Simulation summary

Ti3Si4C7 (R3m) by BEEF-vdW → cell volume per atom 11.6 Å3/atom
Cd2ZnS3 (P3m1) by r2SCAN → cell volume per atom 23.4 Å3/atom